Simulation summary

wurtzite AlN with 16.7% In and 16.7% La on the cation sublattice, no applied stress, one SQS realization with cell contents Al₃₂In₈La₈N₄₈, uniformly poled (one domain) | LDA (remark: not checked against measurements) | stiffness tensor element c11: 251 GPa | stiffness tensor element c12: 124 GPa | stiffness tensor element c13: 102 GPa | stiffness tensor element c33: 279 GPa | stiffness tensor element c44: 67 GPa
the reaction CH3OH* → CH3O* + H* on Mo(110) precovered with 8.0 O per nm², 1.12 nm² cell | rev-vdW-DF2 (remark: this method missed its lab check on clean surfaces' barriers) | forward barrier Ea,fwd, referenced to the adsorbed reactant: 0.62 eV | reverse barrier referenced to the products adsorbed separately: 1.88 eV | change in transition-state energy from the clean surface, with both energies relative to the gas: 0.31 eV
hydroxylated c-In₂O₃(111) (bixbyite) with 3.4 bridging OH per nm², etch step *In + *OH + HF(g) + H2O(g) → *In-F + H2O(g) + H2O(g) (HF turning OH into H2O, with H2O as the proton's relay), 1.78 nm² supercell | HSE06-D3(BJ)//r²SCAN+rVV10 (remark: not checked against measurements) | simultaneous adsorption energy of both reactant molecules (below zero when bound): -1.69 eV | E(separated products) − E(separated reactants): -0.38 eV | E(adsorbed products) − E(separated reactants): -2.24 eV
gaseous GeMe3(OSiH3), name: trimethyl(siloxy)germane | binary-encounter-Bethe (BEB) theory on G0W0 levels//ωB97X-D3(BJ) (remark: not checked against measurements) | Maxwellian-averaged ionization rate coefficient at an electron temperature of 2 eV: 3.3e-16 m³/s | Maxwellian-averaged ionization rate coefficient at an electron temperature of 3 eV: 3.2e-15 m³/s | Maxwellian-averaged ionization rate coefficient at an electron temperature of 5 eV: 2.3e-14 m³/s | Maxwellian-averaged ionization rate coefficient at an electron temperature of 10 eV: 1.3e-13 m³/s
titanium monosilicide [Pnma, no. 62], vacancy-assisted Zn migration, replacing silicon, paired with a silicon vacancy, with b < c < a | r²SCAN (remark: not checked against measurements) | binding energy of the solute–vacancy pair (positive values mean binding): -0.04 eV
isolated Sb atom on a single MoSe₂ layer | transition-state theory on PBEsol with r²SCAN+rVV10's prefactor (remark: the same calculation in r2SCAN+rVV10 missed its lab check on barriers; a closer site of lower spin may have been missed; only a scale, as the barrier is under 3 kT) | hopping rate per path in the easiest direction at 25 °C: 4.4e+10 s⁻¹ | hopping rate per path in the easiest direction at 100 °C: 7.4e+10 s⁻¹ | hopping rate per path in the easiest direction at 250 °C: 1.3e+11 s⁻¹ | hopping rate per path in the easiest direction at 400 °C: 1.8e+11 s⁻¹
Al(CH3)2 adsorbed on Al-terminated γ-TiAl(110) precovered with 17.5 F per nm², 1.37 nm² cell | rev-vdW-DF2 (remark: the surface itself rearranges; the layer has a lower arrangement that the search missed; the search may have missed a lower arrangement of the layer; may include a further rebuilding of the surface) | net charge of the adsorbed species by Bader analysis: 0.94 e | work function shift upon adsorption: -0.13 eV | highest unscaled harmonic adsorbate frequency ω_max: 3008 cm-1
breaking of the Si-N bond in a cluster model of SiCN, Si(OH)₃-N(CH₃)SiH₃, on reaction with HF in the aqueous phase, 3 extra explicit H2O, [etchant] = 1 M, associative pathway | ωB97M-V/C-PCM//B3LYP-D4 (remark: this method missed its lab check) | reactant-complex free energy at 25 °C, referenced to the free reactants: 26.2 kJ/mol | free energy of the Si–F bond-forming transition state TS1 relative to the isolated reactants at 25 °C: 38.1 kJ/mol | Gibbs free energy change for forming the intermediate adduct from the separated reactants at 25 °C: -18.2 kJ/mol | Gibbs free energy of TS2 (Si–N bond cleavage) relative to the separated reactants at 25 °C: -3.4 kJ/mol | Gibbs free energy of the product complex relative to the separated reactants at 25 °C: -37.5 kJ/mol
Al₃Ni [Pnma, no. 62], Cᵢ-v_{Ni} associate | r²SCAN (remark: not checked against measurements; a host atom left its site as it relaxed) | relative formation energy of C (most stable site = 0) under extreme Al-rich conditions, at which a native defect forms at no energy cost: 0.00 eV | relative formation energy of C (most stable site = 0) under extreme Ni-rich conditions, at which a native defect forms at no energy cost: 1.45 eV | defect formation energy relative to the lowest-energy C site, with chemical potentials halfway between their extremes: 0.47 eV
6-cation-layer unsupported (101) slab of anatase TiO₂ (space group I41/amd), 2×1 in-plane supercell, bare slab, 2 Gd replacing Ti plus 1 O vacancy in a 39 Å² cell, dopants in the film's middle layers | r²SCAN+rVV10 (remark: not checked against measurements) | mean effective co-ordination number of gadolinium: 5.55 | ⟨d_bond⟩ of Gd: 2.272 Å | mean QTAIM charge of Gd: 2.15 e | Gd–Gd NN distance: 3.52 Å | minimum Gd–oxygen vacancy separation: 0.90 Å | mean change in the vectors of bonds distant from the dopant sites: 0.06 Å
Fe monomer at a close-packed step on Ag(100) | PBEsol (remark: the same calculation in r2SCAN+rVV10 missed its lab check on metal adatoms; the adatom is metastable, as it's lower once it enters or rearranges the surface) | E_ads at the step foot (vs. free atom, negative = bound): -3.389 eV
monoclinic gallia, point defect Ir_{Ga}, charge +2, spin 1, on the Ga site with 6 O at a mean 2.00 Å, about Cs symmetry, nucleus: O with 1 Ir at 1.93 Å and 3 Ga at 1.94 to 2.22 Å, 1.93 Å from the atom with the most spin | HSE06 | principal component of A(¹⁷O) with the smallest absolute value: -6.44 MHz | principal component of A(¹⁷O) with the second-largest magnitude: 6.76 MHz | oxygen-17 hyperfine interaction tensor eigenvalue farthest from zero: -10.4 MHz | core-polarization contribution to the ¹⁷O isotropic hyperfine coupling constant: 6.11 MHz